DFT results

crystal & space group & case & functional & result \\
\hline
Ti7VN8 & Fm-3m & - & DFT (r2SCAN) & vibrational free energy (50 K) 73 meV/atom; vibrational free energy (100 K) 73 meV/atom; vibrational free energy (200 K) 67 meV/atom; vibrational free energy (298 K) 55 meV/atom; vibrational free energy (600 K) -18 meV/atom; vibrational free energy (1000 K) -169 meV/atom \\
SrGaAlS4 & P4/nbm & at 300 K & DFT (r2SCAN) & median speed (heat carriers along the best direction) 3.2 km/s; median lifetime (heat carriers along the best direction) 5.1 ps \\
BaAg2GeS4 & I222 & - & DFT (r2SCAN) & strongest Raman line 357 cm-1; strongest Raman line percent of area 48; strongest Raman line efficiency 2100 ×10⁻⁹ per cm per sr; total Raman efficiency 4400 ×10⁻⁹ per cm per sr; mean electronic permittivity 5.89 \\
Li2O2 & P-62m & - & DFT (r2SCAN) & largest shear thickness coupling k2 1.2 %; largest clamped film e31f 0.28 C/m²; largest harvesting figure 1.3 GPa \\